Simulation summary

With SevenNet-0 (machine-learned potential), we obtain for CeGa2 [P6/mmm] an atomic volume of 22.5 Å3/atom.

Calculations on hexagonal Zn6Ag5CuSr6 [P-62m] with PBEsol yield an atomic volume of 23.3 Å3/atom.

Calculations on MnFeCo6Ga4 [I4/mmm] with PBEsol yield an atomic volume of 11.4 Å3/atom.

With r²SCAN, we obtain for FeCo3Si2 [C2/m] (remark: doubtful) an atomic volume of 10.8 Å3/atom.

With MS1, we obtain for B2 AlPt [Pm-3m] an atomic volume of 14.2 Å3/atom.

Calculations on TiGeO4 [I-4m2] with r²SCAN yield an atomic volume of 11.0 Å3/atom.

With PBEsol, we obtain for tetragonal GaNiZr4 [I422] an atomic volume of 18.7 Å3/atom.

Calculations on tetragonal AuK2Br4 [P4/mmm] with PBEsol yield an atomic volume of 33.2 Å3/atom.

With HSE06, we obtain for tetragonal VTaSi2As2 [P4mm] an atomic volume of 15.0 Å3/atom.

Calculations on Cd3Zn2SSe4 [R3m] with Stillinger-Weber (force field) yield an atomic volume of 25.0 Å3/atom.

With r²SCAN, we obtain for orthorhombic Ti2ZrSc6Mg6 [Fmmm] an atomic volume of 22.5 Å3/atom.

Calculations on Pb7S5Se2 [P-1] with HSE06 yield an atomic volume of 27.4 Å3/atom.